Ca$_6$Bi$_2$O (space group #225)
functional: DFT-r2SCAN
density of electronic states g(E) within roughly 0.2 eV on either side of the Fermi level: 0.762 states/eV per atom

AgZnBi (space group #12), +2.4% (010) biaxial strain, out-of-plane dimension fixed
functional: DFT-HSE06
density of electronic states g(E) within roughly 0.2 eV on either side of the Fermi level: 0.208 states/eV per atom
strain energy per atom: 7.259 meV/atom
average in-plane normal stress (+ tensile, − compressive): 1.991 GPa

In$_3$Te$_4$ (space group #166)
functional: SOGGA11
density of electronic states g(E) within roughly 0.2 eV on either side of the Fermi level: 0.196 states/eV per atom

Ru$_2$Hf$_2$C$_3$ (space group #12)
functional: rMS-RPBEl
density of electronic states g(E) within roughly 0.2 eV on either side of the Fermi level: 0.492 states/eV per atom

NbWMoSe$_6$ (space group #8)
functional: GFN1-xTB (tight binding)
density of electronic states g(E) within roughly 0.2 eV on either side of the Fermi level: 0.688 states/eV per atom

gadolinium dicarbide (space group #15)
functional: DFT-r2SCAN
density of electronic states g(E) within roughly 0.2 eV on either side of the Fermi level: 0.281 states/eV per atom
spin polarization near the Fermi level: -8.87 %
Voigt–Reuss–Hill shear modulus: 46.44 GPa
E$_{Hill}$: 120.4 GPa
maximum site-projected spin moment: 6.950 μ_B
Poisson's ratio from the Hill-averaged bulk and shear moduli: 0.296

aluminum diboride (space group #191), ε = +3% along [11$\bar{2}$0], all other strain components zero
functional: r2SCAN+rVV10
density of electronic states g(E) within roughly 0.2 eV on either side of the Fermi level: 0.115 states/eV per atom
strain energy per atom: 14.01 meV/atom
uniaxial tensile stress (negative in compression): 17.01 GPa

Ru2RhCo4Ni (space group P4/mmm)
functional: HLE17
density of electronic states g(E) within roughly 0.2 eV on either side of the Fermi level: 0.898 states/eV per atom
spin polarization near the Fermi level: -65.13 %
maximum site-projected spin moment: 1.866 μ_B